Task: estimate the BEEF-vdW result for a Rh-on-W substitution ($\mathrm{Rh_{W}}$) in 2H-WSe$_{2}$ (P6$_{3}$/mmc) (1 of 8 replaced).
Answer: ΔE$_{sub}$ 2.12 eV

Q: What does r2SCAN meta-GGA give for As substituting for S in Ag2HgGeSTe3 (Cm) (1 in 4)?
A: The ΔE$_{sub}$ is 1.12 eV.